Task: estimate the RPBE result for In at the Σ13 (31-40) symmetric tilt grain boundary about [0001] in hcp Ru (1 solute atom per 0.83 nm²) (remark: the same calculation in r2SCAN missed its lab check).
Answer: solute segregation energy to the lowest-energy site from a substitutional site in bulk Ru (negative if bound) -1.35 eV

Task: estimate the r²SCAN result for Mg at the coincidence interface of Ru(0001) with Si-terminated 3C-SiC(111) (one solute atom per 0.76 nm², matched at 4:3 surface cells, rotated by 30°, SiC strained by 1.4% and 1.4%) (remark: not checked against measurements; an idealized interface, with no sites tried inside the SiC).
Answer: solute segregation energy to the lowest-energy site from a substitutional site in bulk Ru (negative if bound) -1.19 eV

Task: estimate the r²SCAN result for interfacial Zr in the Ru(0001)/N-TiN(111) coincidence interface (N-terminated TiN) (solute occupying an Ru site 0.8 Å from the interface plane, one per 1.01 nm², surface cells matched 16:13, rotated by 13.9°, TiN strained 0.3% and 0.3%) (remark: not checked against measurements; an idealized interface, with no sites tried inside the TiN).
Answer: segregation energy relative to a substitutional site in bulk Ru (negative = favorable segregation) -2.77 eV

Q: What does r²SCAN give for F at the coincidence interface of Ru(0001) with bcc Ta(110) (one solute atom per 0.76 nm², matched at 6:5 surface cells, rotated by 19.5°, Ta strained by 0.2% and -1.8%) (remark: not checked against measurements; an idealized interface, with no sites tried inside the Ta)?
A: The solute segregation energy to the lowest-energy site from a substitutional site in bulk Ru (negative if bound) is -3.39 eV.